r2SCAN+rVV10 predicts that Al1 Ca2 Pt1 (R3m) has a volume of 29.0 Å³ per atom.
r2SCAN meta-GGA predicts that Ag2 S3 Si1 (P21/c) has a volume of 21.5 Å³ per atom.
r2SCAN meta-GGA predicts that C7 Y4 (P21/c) has a volume of 14.5 Å³ per atom.
r2SCAN+U gives a random alloy of GdTi0.25Al0.75O3 (Pnma) a volume of 10.8 Å³ per atom.
r2SCAN meta-GGA gives the random-alloy phase of Y0.75Zr0.25B2 (P6/mmm) a volume of 11.6 Å³ per atom.
r2SCAN+rVV10 predicts that the random-alloy phase of Cd0.35Zn0.65SnAs2 (I-42d) has a volume of 26.0 Å³ per atom.
r2SCAN+rVV10 gives the random-alloy phase of CdTe0.114S0.886 (F-43m) a volume of 25.9 Å³ per atom.
r2SCAN meta-GGA gives a random alloy of AgGa0.633Al0.367O2 (R-3m) a volume of 11.6 Å³ per atom.
r2SCAN+rVV10 gives Br6 Ga2 Hf1 (P-31m) a volume of 32.6 Å³ per atom.
r2SCAN meta-GGA predicts that Mg1 O6 Ru2 (P42/mnm) has a volume of 10.6 Å³ per atom.
r2SCAN meta-GGA gives the random-alloy phase of Fe0.5Ti0.5Pt3 (Pm-3m) a volume of 14.8 Å³ per atom.
r2SCAN meta-GGA gives a random alloy of Cu3As0.125Sb0.875Se4 (I-42m) a volume of 22.5 Å³ per atom.